Calculated properties

Q: What does HSE06 hybrid DFT give for LaZrN2 (space group R-3m)?
A: The DOS within ~0.4 eV of E_F is 0.232 states/eV per atom.

Task: estimate the MS1 result for neutral H at an interstitial site (Hᵢ) in Li₅IrO₄ (space group C2/m) (30 atoms per supercell).
Answer: DOS within ~0.4 eV of E_F 0.190 states/eV per atom, spin polarization P close to the Fermi level -84.29 %, net spin magnetisation per cell 5 μ_B and maximum atom-resolved spin moment 1.353 μ_B

Task: estimate the DFT (PBEsol) result for a neutral Sn self-interstitial (Snᵢ) in ordered BaMg₂Sn₁.₅Ge₀.₅ (space group P4̄m2) (30 atoms per supercell).
Answer: DOS within ~0.4 eV of E_F 0.240 states/eV per atom

Task: estimate the r2SCAN+D3(BJ) result for La₆Bi₃SbTe₂ (space group C2/m).
Answer: DOS within ~0.4 eV of E_F 0.399 states/eV per atom

Task: estimate the DFT (PBEsol) result for a neutral Zn-on-Ga antisite (ZnGa) in Sc₃Zn₂Ga (space group P3̄m1) (36 atoms per supercell).
Answer: DOS within ~0.4 eV of E_F 0.748 states/eV per atom

Q: What does HSE06 hybrid DFT give for ScTa₅Nb₁₀C₈ (space group Pm) (two dopants in close proximity)?
A: The DOS within ~0.4 eV of E_F is 0.297 states/eV per atom.

Task: estimate the DFT (PBEsol) result for Mo replacing vanadium (Mo_V) (8-fold site) in V₅W₄ (space group I4/mmm) (substituted fraction x = 1/15).
Answer: DOS within ~0.4 eV of E_F 0.951 states/eV per atom

Q: What does r2SCAN+D3(BJ)-ATM give for Ga replacing Al (GaAl) in ZrCuAl₂ (space group P4/mmm) (substituted fraction x = 1/16)?
A: The DOS within ~0.4 eV of E_F is 0.375 states/eV per atom.

Task: estimate the mBEEF result for Sr₂IrGa₂ (space group C2/m).
Answer: DOS within ~0.4 eV of E_F 0.647 states/eV per atom

Q: What does HSE06 hybrid DFT give for a neutral vacant Mg site (VMg) in Ba₂Mg₃Ag (space group R3̄m) (24 atoms per supercell)?
A: The DOS within ~0.4 eV of E_F is 0.742 states/eV per atom.

Task: estimate the HSE06 hybrid DFT result for P substituting for N (site 3 of 4) in Ta3W3C2N4 (space group P3m1) (1 in 16).
Answer: DOS within ~0.4 eV of E_F 0.127 states/eV per atom

Q: What does HSE06 hybrid DFT give for Ta₄NiPt (space group I422)?
A: The DOS within ~0.4 eV of E_F is 0.601 states/eV per atom, the shear modulus (VRH average) is 113.3 GPa, the Young's modulus (Voigt–Reuss–Hill average) is 294.6 GPa, the Hill-averaged Poisson ratio is 0.299, the polycrystalline longitudinal sound velocity is 4.914 km/s and the polycrystalline shear wave velocity is 2.629 km/s.